Calculated properties

Within r²SCAN, polar orthorhombic (Pca21) Hf0.5Zr0.5O2 with Lu on 6.25% of the cation sites and Ta on 6.25% of the cation sites (stress-free, one quasi-random Hf14Zr14Lu2Ta2O64 cell, single domain, axis 1 the long one and 3 along the polarization as counted from fluorite) (remark: not checked against measurements) is found to have a piezoelectric stress constant e33 of -1.36 C/m², a piezoelectric stress constant e31 of -1.98 C/m², a piezoelectric stress constant e32 of -1.63 C/m², a piezoelectric stress constant e15 of -0.31 C/m² and a piezoelectric stress constant e24 of 0.69 C/m².